substrate-free ZrO2 film with a thickness of 8 cation layers, cut parallel to the (101) plane of the polar Pca21 crystal, polar axis c, with 1 × (O replaced by N on the positive face and H⁺ added on the negative face) per 37 Å² cell by r²SCAN+rVV10 (remark: not checked against measurements) -> average bond length in cation layer 1 from the positive polar surface 2.084 angstrom, average bond length in cation layer 2 from the positive polar surface 2.144 angstrom, average bond length in cation layer 3 from the positive polar surface 2.152 angstrom, average bond length in cation layer 4 from the positive polar surface 2.145 angstrom, average bond length in cation layer 5 from the positive polar surface 2.147 angstrom, average bond length in cation layer 6 from the positive polar surface 2.147 angstrom
near-interfacial V_O defect with one N atom added, a-SiO2 on a-InGaZnO4, model #2, 1.2 Å into the amorphous InGaZnO4 from interface 1 by HISS (remark: one site in one model; an unsure charge correction; the same calculation in HSE06 missed its lab check) -> trap energy ET − EV for the +3/+1 transition, with respect to the a-InGaZnO4 valence band 1.54 eV